Within r2SCAN meta-GGA, AgBiO3 (silver bismuthate) (space group R-3, rhombohedral) (on the lattice of NaBiO3) (remark: doubtful) is found to have a density of states within about 0.2 eV of the Fermi level of 0.145 states/eV per atom. NiAgCu2 intermetallic (space group I-4m2, tetragonal) (+2.4% uniaxial strain along [110], other dimensions held) was studied in r2SCAN meta-GGA, where its density of states within about 0.2 eV of the Fermi level equals 0.451 states/eV per atom, its mean Fermi velocity equals 5.922 10⁵ m/s, its energy relative to the unstrained cell equals 4.563 meV/atom and its uniaxial stress, positive in tension equals 4.950 GPa. Within r2SCAN meta-GGA, hafnium tantalum tin oxide (HfTaSnO6) (space group Imm2, orthorhombic) is found to have a density of states within about 0.2 eV of the Fermi level of 0.114 states/eV per atom. cubic Laves phase ZrCo2 (on the lattice of ZrCr2) was studied in DFT (PBEsol), where its density of states within about 0.2 eV of the Fermi level equals 1.340 states/eV per atom, its spin polarisation near the Fermi level equals -41.94 % and its largest spin moment on one atom equals 0.765 μB.